Simulation summary

| compound | symmetry | case | functional | remark | result | observed |
|---|---|---|---|---|---|---|
| rhombohedral arsenic telluride | - | - | vdW-DF-cx | - | density 6.46 g/cm³; energy above competing phases -11 meV/atom; states at Fermi level 0.01 per eV per atom | As2Te3 (monoclinic, C2/m): density 6.25 g/cm³ |
| Cs16Cu16TeSe15 | Fmm2 | - | HSEsol | - | formation energy -0.82 eV/atom | - |
| α-lead dioxide | Pbcn, no. 60 | - | the study of doping limits (r2SCAN+rVV10, against HSE06's band edges) | - | n-type doping limit below the conduction-band bottom -3.151 eV | - |
| Al3LuC3 | P63/mmc, no. 194 | start: HSE06 | G₀W₀@HSE06 (with r2SCAN's spin-orbit coupling added) | - | least direct gap by G0W0 from HSE06 with spin-orbit coupling 2.24 eV; excess of the least direct gap over the band gap by G0W0 from HSE06 with spin-orbit coupling 1.24 eV | - |
| gallium vanadate | Cmcm, no. 63 | - | r2SCAN+U+rVV10 | - | formation energy -2.25 eV/atom | - |
| GaRh3Sc2 | P-3m1, no. 164 | - | r²SCAN | - | formation energy -1.03 eV/atom | - |
| FeGdB4 | Pbam, no. 55 | - | r²SCAN | - | Young's modulus 415 GPa | - |
| Hf2Ta2C3 | R-3m | - | r²SCAN | - | density 13.73 g/cm³; energy above competing phases 3 meV/atom; cohesive energy 8.28 eV/atom; states at Fermi level 0.22 per eV per atom | - |
| SnSc16Ge15O56 | R-3m, no. 166 | - | HSE06 | - | calculated band gap with spin-orbit coupling 5.52 eV | - |
| V5CAs3 | P63/mcm | (10-10) surface | r²SCAN | - | surface energy 1.23 J/m2 | - |
| Ba3Sc2WO9 | P-3m1 | neutral O vacancy, O-rich | r²SCAN | - | formation energy 6.16 eV | - |
| CuB2O4 | I-42d | - | r2SCAN+U | - | formation energy -2.18 eV/atom | - |
| LiRh2Sb | Fm-3m | (110) surface | r²SCAN | - | surface energy 1.21 J/m2 | - |
| zinc-blende CdS | F-43m | (110) surface | r²SCAN | - | adsorption energy of whole H2 in r2SCAN -0.07 eV | - |
| Sr16GeV7O32 | P-1, no. 2 | - | r2SCAN+U | the magnetic order is undecided | net magnetic moment 0.02 μB/atom | - |
| Ta2TiC3 | Immm, no. 71 | - | r²SCAN | - | volume 10.8 Å³/atom | - |